Simulation summary

## ZrTaSi2 (space group Cmmm)
PBE results
E_f: -0.38 eV/atom

## SnGeSi12 (space group R3m)
AM05 results
E_f: 0.05 eV/atom

## Hg4Zn4S3Te5 (space group P3m1)
PBE results
remark: doubtful: it includes the strain energy of another functional's geometry
E_f: -0.31 eV/atom

## W2TaN3 (space group Immm)
PBE results
remark: doubtful: it includes the strain energy of another functional's geometry
E_f: -0.28 eV/atom

## HfPtSe4 (space group P2/m)
vdW-DF2 results
E_f: -0.81 eV/atom

## rock salt NbC
PBE results
E_f: -0.64 eV/atom
measured: formation enthalpy -140.6 kJ/mol, or -0.72852 eV/atom (298.15 K)

## Cd3SeTe2 (space group Cm), Cm order with 44% unlike pairs
revTPSS results
remark: doubtful: it includes the strain energy of another functional's geometry
E_f: -0.41 eV/atom

## L12 Pt3Ni
PET-OMat-S (machine-learned potential) results
remark: not the ground state
E_f: -0.07 eV/atom

## ZrSeTe (space group P6_3mc)
rVV10 results
E_f: -0.95 eV/atom

## Zn3SSeTe (space group P3m1)
PBE results
E_f: -0.62 eV/atom

## ordered Hf0.5Ti0.5W2 (space group F-43m)
vdW-DF-C09 results
remark: doubtful: it includes the strain energy of another functional's geometry
E_f: -0.03 eV/atom

## Ag2Hg (space group P-6m2)
r2SCAN results
remark: doubtful: it includes the strain energy of another functional's geometry
E_f: 0.07 eV/atom

## TiWNi2Si4 (space group P2/m)
PBE results
E_f: -0.34 eV/atom

## HgZnSe2 (space group P63mc)
MACE-MPA-0+D3(BJ) (machine-learned potential) results
E_f: -0.41 eV/atom

## WMoSTe3 (space group Imm2)
rev-vdW-DF2 results
E_f: -0.29 eV/atom

## HoMnIn4 (space group Pmma)
PBE results
E_f: -0.09 eV/atom

## ordered In0.5Ga1.5O3 (space group Cm)
PBE results
E_f: -1.76 eV/atom

## YCoCu (space group Imma)
PBE results
E_f: -0.16 eV/atom

## AuBiTe2 (space group P3m1)
PBEsol results
E_f: 0.07 eV/atom

## CoTaC2 (space group Pnma)
PBE results
E_f: 0.17 eV/atom

## HgSrN (space group P4_2/mmc)
PET-MAD-S 1.6 (machine-learned potential) results
E_f: -0.19 eV/atom

## Pb2Zn3S4Se (space group R3m)
PBEsol results
E_f: -0.53 eV/atom

## Pb2Zn3SeTe4 (space group Imm2)
LDA results
E_f: -0.26 eV/atom

## Cs2Sr2BrCl5 (space group I4/mmm)
PBEsol results
E_f: -2.29 eV/atom